First-principles data

[transition-state theory on HSE06-D3(BJ)//r2SCAN+rVV10] non-crystalline HfO2 with 6.7 surface OH groups per square nanometer, reaction O-H* + HfCp2Cl2 → O-Hf(C5H5)2Cl* + HCl (HfCp2Cl2 = dichlorobis(cyclopentadienyl)hafnium), lateral cell area 1.19 nm², under 10 Pa of gas (remark: r2SCAN+rVV10 missed its lab check on sticking probabilities; one patch of a glass that a learned potential made): Arrhenius activation energy of the reaction from the adsorbed state (250 °C) = 0.81 eV, log10 of the rate constant of the reaction from the adsorbed state in s⁻¹ (250 °C) = 5.6, log10 of the reverse rate constant in s⁻¹ (250 °C) = 11.3, log10 of the reaction probability per collision (250 °C) = 0.0
[optB88-vdW//rev-vdW-DF2] reaction AlCpCl2* → AlCpCl* + Cl* on Al-terminated Al3Ta(110) (remark: this method puts whole depositions too far uphill): reaction energy (each species adsorbed separately) = 0.49 eV
[ωB97M-V//ωB97X-D3(BJ)] gaseous WF3Cl3, name: trichlorotrifluorotungsten: W 5d share of the extra electron's orbital in the relaxed anion = 62 %, Cl 3p share of the extra electron's orbital in the relaxed anion = 27 %, F 2p share of the extra electron's orbital in the relaxed anion = 7 %, share of the extra electron's orbital in the relaxed anion that lies outside the free atoms' occupied shells = 4 %, root-mean-square radius of the extra electron's orbital in the relaxed anion = 1.7 Å
[r²SCAN] a-InGaZnO4 obtained at a quenching rate of 3 K ps⁻¹, H atom (neighbours Zn at 1.70 Å (which has 4 O), Zn at 1.83 Å (5 O); nearest O at 2.48 and 2.57 Å) at interstitial H (charge 0; as H on metal; nearest metals Zn at 1.7 Å, Zn at 1.8 Å, Ga at 2.9 Å, Zn at 3.4 Å and Zn at 3.5 Å) (remark: a learned potential made the glass; this form is never the stable one in HSE06): net s spin on the atom (in its PAW sphere) = 0.174 electrons